DFT results

rhombohedral zinc orthosilicate (R-3) / r2SCAN, of the electrons alone, at long wavelengths / index of refraction: 1.725 / birefringence: 0.030; vs experiment: refractive index = 1.691 (willemite, at 589 nm), size of the birefringence = 0.02 (rhombohedral)
monoclinic AlGaO3 / r2SCAN, of the electrons alone, at long wavelengths / index of refraction: 1.827 / birefringence: 0.046
rhombohedral scandium orthoaluminate (R3c) / r2SCAN, of the electrons alone, at long wavelengths / index of refraction: 1.976 / birefringence: 0.058
rhombohedral PaAgO3 (R-3c) / r2SCAN, of the electrons alone, at long wavelengths / index of refraction: 2.280 / birefringence: 0.033
monoclinic Ca2Rb2Si3O9 (Pc) / r2SCAN, of the electrons alone, at long wavelengths / index of refraction: 1.579 / birefringence: 0.010
CsLuO2 (R32) / r2SCAN, of the electrons alone, at long wavelengths / index of refraction: 1.778 / birefringence: 0.010
M-niobia (I4/mmm) / r2SCAN, of the electrons alone, at long wavelengths / index of refraction: 2.192 / birefringence: 0.122; vs experiment: Nb2O5 (B, C2/c): refractive index = 2.64 (at 632.8 nm)
orthorhombic strontium orthogermanate (Pna21) / r2SCAN, of the electrons alone, at long wavelengths / index of refraction: 1.792 / birefringence: 0.025
rhombohedral TaSr3LiO6 (R-3c) / r2SCAN, of the electrons alone, at long wavelengths / index of refraction: 1.920 / birefringence: 0.021
cubic In2HgO4 (Fd-3m) / r2SCAN, of the electrons alone, at long wavelengths / index of refraction: 2.363 / birefringence: 0.000
RuSeS (P213) / r2SCAN, of the electrons alone / index of refraction: 3.940 / birefringence: 0.000
orthorhombic Hf2N2Se (Immm) / r2SCAN, of the electrons alone, at long wavelengths / index of refraction: 2.733 / birefringence: 0.460